Formula & Space group & Functional & Remark & Shear modulus (Hill average) [GPa] & Young's modulus (Hill average) [GPa] & Elastic constant C11 [GPa] & Elastic constant C12 [GPa] & Elastic constant C13 [GPa] & Elastic constant C33 [GPa] \\
\hline
tetragonal Ti2TaNi2Al11 & P4mm & EAM (force field) & - & 28.22 & 75.03 & 108.8 & 83.07 & 60.24 & 72.31 \\
In2PAs & P-4m2 & GGA-PBE & doubtful & 25.41 & 65.80 & 91.65 & 27.11 & 41.63 & 77.21 \\